First-principles data

| Crystal | Case | Functional | Remark | ¹⁷O NMR quadrupolar coupling parameter C_Q [MHz] |
|---|---|---|---|---|
| amorphous InGaZnO4 of low density (5.24 g/cm³) | O atom (bonded to 1 In, 2 Ga and 1 Zn at 1.89 to 2.35 Å), defect-free, quenched sample 5 | HSE06 on r2SCAN geometries | such values missed their lab check; a learned potential made the glass | -2.78 |